Q: What does HSE give for the complex formed by nitrogen incorporated on the oxygen sublattice and nitrogen incorporated on the oxygen sublattice (N_O–N_O) in m-hafnia (charge +2, spin 1, on the O site with 3 Hf at a mean 2.08 Å and the O site with 3 Hf at a mean 2.08 Å, about C1 symmetry, nucleus: Hf with 6 O at 2.03 to 2.27 Å and 1 N at 2.33 Å, 3.11 Å from the atom with the most spin, mean of 2 alike) (remark: the isotropic part lacks core polarization)?
A: The ¹⁷⁷Hf A-tensor eigenvalue of smallest magnitude is 30.4 MHz, the ¹⁷⁷Hf principal hyperfine coupling constant (middle by magnitude) is 30.6 MHz and the largest-magnitude principal value of the ¹⁷⁷Hf hyperfine tensor is 39.9 MHz.

Task: estimate the r²SCAN+rVV10 result for TaCl5 adsorbed on a full inhibitor layer of aniline (bound by aniline → C6H6N* + ½ H2; 2.0 per nm²), less one molecule per cell, on bare W(110) (1.48 nm² cell) (remark: not checked against measurements).
Answer: adsorption energy for molecular (undissociated) adsorption, negative if favorable -4.91 eV

Q: What does r²SCAN+rVV10 give for the reaction Si-O-H* + HfCl4 → Si-O-HfCl3* + HCl (next cycle's ligand exchange; following O-H* + SiCl4 → O-SiCl3* + HCl and then O-SiCl3* + H2O → O-SiCl2(OH)* + HCl and then O-SiCl2(OH)* + H2O → O-SiCl(OH)2* + HCl and then O-SiCl(OH)2* + H2O → O-Si(OH)3* + HCl; the grafted Si is bonded to one O of the surface) on α-cristobalite SiO₂(101) with single silanols (one OH per surface Si) at 4.9 per nm² (A = 1.63 nm² per surface cell)?
A: The d(H–Cl) at the TS (bond formed) is 1.37 Å, the d(Hf–O) at the TS (bond formed) is 2.03 Å, the R(O-H) in the transition-state geometry, bond broken is 1.55 Å, the R(Hf-Cl) in the transition-state geometry, bond broken is 2.77 Å and the lower bound on the imaginary vibrational wavenumber of the transition state is 238 1/cm.

Task: estimate the r²SCAN+rVV10 result for a bilayer of H-WSTe (Te-W-S from the bottom) on MoSe2 in AbA CbC stacking (sites lettered from the bottom, anions in capitals, strained to a common lattice) (remark: not checked against measurements).
Answer: relative stacking energy (AbA BaB set to zero) 33.35 meV per unit cell, spacing of the atomic planes bounding the van der Waals gap 3.610 Å, electrostatic potential jump from the vacuum below to the vacuum above -1306.8 mV, rigid-layer shear (C) mode frequency 8.4 1/cm, rigid-layer LBM frequency 24.4 1/cm and transferred electron density Δn (bottom layer → top layer) -5.19 ×10¹² cm⁻²

Q: What does r²SCAN + Boltzmann transport with a constant mean free path give for α-molybdenum disilicide (r2SCAN-relaxed structure) (remark: this method missed its lab check; the bands' parts of the mean Hall coefficient nearly cancel, so unequal scattering could change even its sign)?
A: The apparent carrier density 1/(e·abs(⟨R_H⟩)) at 295 K is 1.18 ×10²² cm⁻³ and the μ_Hall/ℓ (T = 295 K, MFP ℓ in nm) is 0.902 cm2/V·s.

Task: estimate the HSE06 ΔSCF on r²SCAN+rVV10 geometries result for a Si atom (in SiH3; bonded to 3 H, and to O of the surface) of reacted SiH4 (split into SiH3 (on O) and H (on Ga)) on InGaZnO₄ (amorphous, bare surface) (adsorption density 0.86 nm⁻²) (remark: not checked against measurements; one small patch, and a learned potential made the glass; other products may be lower).
Answer: shift in Si 2p3/2 core ionisation energy relative to silicon attached to 4 H in SiH₄ gas -0.73 eV

Task: estimate the GGA-PBEsol result for the platinum–vacancy pair (V_Rh–Pt_Rh) in Rh (rhodium metal) (at the lowest point of the migration energy curve) (remark: a rival form or path lies close; this method missed its lab check).
Answer: minimum principal component of the elastic dipole tensor (positive = expansive) -6.4 eV, intermediate eigenvalue of the elastic dipole tensor (positive for lattice expansion) -6.4 eV and largest eigenvalue of the defect force-dipole tensor (positive when the defect expands the lattice) -6.1 eV

Task: estimate the r²SCAN+rVV10 result for a wurtzite-type AlN(0001) capacitor with Al-terminated NiAl(001) electrodes at zero bias (8-cation-plane slab, NiAl in the CsCl structure epitaxially strained to the slab, atomically abrupt contacts, no domain walls) (remark: not checked against measurements; the electrode is strained by up to 6.0%).
Answer: out-of-plane polarization at the film center normalized to the bulk value 102 %

Q: What does B2GP-PLYP-D3(BJ)//ωB97X-D3(BJ) give for the reaction IrH₃(g) → IrH₂(g) + H(g) (remark: not checked against measurements)?
A: The BDE at 0 K is 3.13 eV.

Q: What does B2GP-PLYP-D3(BJ)//ωB97X-D3(BJ) give for gaseous RhI3⁺ (doublet, rearranged, cation of: rhodium triiodide) (remark: a ground state's spin is unsure)?
A: The electronic energy of the quartet relative to the doublet is 0.49 eV.

Q: What does r²SCAN give for sodium in place of an tungsten atom in amorphous W₂C (averaged over the different sites) (remark: not checked against measurements; a learned potential made the glass)?
A: The substitutional formation energy referenced to bulk Na and bulk W is 1.46 eV.

Q: What does rev-vdW-DF2 give for monoclinic Ti₃O₅ (trititanium pentoxide) (C2/m, #12)?
A: The ΔE(Cmcm − this structure) is 0.026 eV per atom and the ΔE(C2/c − this structure) is 0.009 eV per atom.

Q: What does HSE06-D3(BJ)//r²SCAN+rVV10 give for an inhibitor layer of trichloro(propyl)silane (bound by Si(nPr)Cl3 + H* → SiC3H7Cl2* + HCl) on amorphous Si3N4 with 4.3 NH2 and 4.3 NH per nm² (1.16 nm² cell) (remark: r2SCAN+rVV10 missed its lab check on layers' densities and losses; one patch of a glass that a learned potential made; sensitive to the site; the slab has a lower form)?
A: The incremental reaction energy per molecule from 0 to 0.9 molecules per nm² is -0.77 eV, the incremental reaction energy per molecule from 0.9 to 1.7 molecules per nm² is -0.44 eV, the incremental reaction energy per molecule from 1.7 to 2.6 molecules per nm² is -0.11 eV and the incremental reaction energy per molecule from 2.6 to 3.4 molecules per nm² is 0.55 eV.

Q: What does r²SCAN + T-matrix and Boltzmann transport give for iron incorporated on the carbon sublattice (Fe_C) in 4H-silicon carbide (P6₃mc, #186) (4H host, 1×10²⁰ cm⁻³ of Fe shifted off k-type C sites, each with q = +2 and 2 unpaired e⁻, scattering by free electrons and holes ignored) (remark: this method missed its lab check on dopants that give free carriers; the defect's scattering is probably a little low; leaves out scattering by the defect's spin or reorientation; may not be converged in the phonon mesh)?
A: The in-plane (⊥ c) lattice thermal conductivity at 300 K is 163 W m-1 K-1 and the lattice thermal conductivity along the c axis at 300 K is 146 W m-1 K-1.

Q: What does transition-state theory on r²SCAN+rVV10 give for the reaction Cl* + GeH4 → H* + GeH3Cl on Cl-terminated Si₀.₅Ge₀.₅(100)-(2×1) (one Cl per dimer atom) (1.22 nm² supercell, gas pressure 10 Pa) (remark: this method missed its lab check on sticking probabilities; one random arrangement of the alloy)?
A: The Arrhenius activation energy of the reaction from the adsorbed state at 250 °C is 1.36 eV, the log10 of the first-order pre-exponential factor for reaction of the adsorbed species in s⁻¹ at 250 °C is 11.0, the log10(k/s⁻¹) from the adsorbed state at 250 °C is -2.2, the lg(k_rev/s⁻¹), T = 250 °C is 1.3 and the log10 of the reaction probability per impingement at T = 250 °C is -15.1.

Q: What does ωB97M(2)//PBE0-D3(BJ) give for the gas-phase reaction HfH4 + H2O → HfH3(OH) + H2 (remark: not checked against measurements)?
A: The reaction enthalpy at 298 K is -212.8 kJ mol⁻¹.

Q: What does rev-vdW-DF2//r²SCAN+rVV10 give for tricarbonyl(2,3-dimethylbutadiene)ruthenium adsorbed on a full inhibitor layer of aniline (bound by aniline → C6H6N* + ½ H2; 5.4 per nm²), less one molecule per cell, on bare Cu(111) (1.48 nm² cell) (remark: not checked against measurements)?
A: The adsorption energy for molecular (undissociated) adsorption, negative if favorable is -0.44 eV.

Q: What does r²SCAN+rVV10//rev-vdW-DF2 give for the reaction Ir(acac)3* → Ir(CH3C(O)CC(CH3)O)(acac)2* + H* on Ir(111) (acac: acetylacetonate) (remark: the same calculation in rev-vdW-DF2 missed its lab check)?
A: The energy barrier for the surface reaction from the adsorbed initial state is 0.50 eV and the transition-state energy referenced to the vapour-phase reactant is -2.56 eV.

Task: estimate the CCSD(T)//ωB97X-D3(BJ) result for the electron-induced dipolar dissociation of gaseous BrF₄ into F⁻ and BrF₃⁺ (remark: not checked against measurements).
Answer: thermochemical threshold at 0 K 9.72 eV

Q: What does scalar-relativistic MP2 give for the V + Cd system (two neutral atoms in free space) (lowest potential curve found, separated-atom asymptote set to zero) (remark: not checked against measurements)?
A: The pair interaction energy at an interatomic distance of 0.7 Å is 576.6 eV, the pair interaction energy at an interatomic distance of 0.8 Å is 342.6 eV, the pair interaction energy at an interatomic distance of 0.9 Å is 213.8 eV, the pair interaction energy at an interatomic distance of 1 Å is 138.1 eV, the pair interaction energy at an interatomic distance of 1.1 Å is 91.16 eV and the pair interaction energy at an interatomic distance of 1.2 Å is 61.29 eV.

Q: What does r²SCAN+rVV10 give for wurtzite Al₀.₇₅Sc₀.₂₅N with 8.33% Y on the cation sublattice ((0001) film, ε_xx = ε_yy = -3%, single SQS cell (Al₃₂Sc₁₂Y₄N₄₈), lowest unconstrained switching pathway found, 48 f.u. switched) (remark: not checked against measurements)?
A: The polarisation switching barrier is 68.7 meV per formula unit.

Task: estimate the PBEsol on rescaled r²SCAN geometries (VASP) result for Si_As at the (111) intrinsic stacking fault in cubic GaAs (gallium arsenide) (F4̄3m, #216) (q = -1) (remark: not checked against measurements; uncertain by about 0.005 eV from the potential step across the fault).
Answer: dopant segregation energy at the site closest to the fault plane, taken from the side of the polar fault with the lower dopant energy, negative values meaning segregation is favored 0.025 eV and dopant segregation energy at the most favorable site near the fault, taken from the side of the polar fault with the lower dopant energy, negative values meaning segregation is favored 0.008 eV

Task: estimate the r²SCAN with HSE06 band edges + a polaron self-interaction correction result for lead incorporated on the tantalum sublattice (Pb_Ta) in B-tantala (C2/c, #15) (remark: a charge may not be stable; such peaks were too low in GaN; this method missed its lab check on levels).
Answer: vertical emission energy for radiative electron capture by the 0 state 2.52 eV

Task: estimate the PBE0-D3(BJ) result for the gas-phase reaction WCp2H2 + NH3 → WCpH2(NH2) + CpH (remark: not checked against measurements).
Answer: reaction enthalpy at 298 K 202.8 kJ mol⁻¹ and entropy change of the reaction at 298 K and 1 bar 58 J/(mol K)